Computed values

## IrPt [Pm-3m, no. 221]
GGA-PBEsol results
V/N: 15 Å³/atom

## La4CuIn3 [Pmm2], -0.5% uniaxial strain along [010]
r²SCAN results
remark: without LO-TO splitting
highest-frequency Γ mode without LO–TO splitting: 160 cm-1

## Ba3LaO4 [C2/m, no. 12], ε_biax = -4.5% in the (001) plane, all other strains zero
SevenNet-0 (machine-learned potential) results
wavenumber of the lowest-lying optical phonon at the Brillouin zone centre (negative if imaginary): 62.89 cm-1

## wolframite-type MoNiO4, +1.2% [100] uniaxial strain
PET-OMat-S (machine-learned potential) results
remark: not the ground state
wavenumber of the lowest-lying optical phonon at the Brillouin zone centre (negative if imaginary): 109.4 cm-1